Calculated properties

Within r²SCAN+rVV10, a Gd dopant on an Al site (Gd_Al) in Al₂SbAs (#115) (chemically ordered alloy) is found to have a Bader charge on Gd for defect charge state q = 0 of 1.62 e.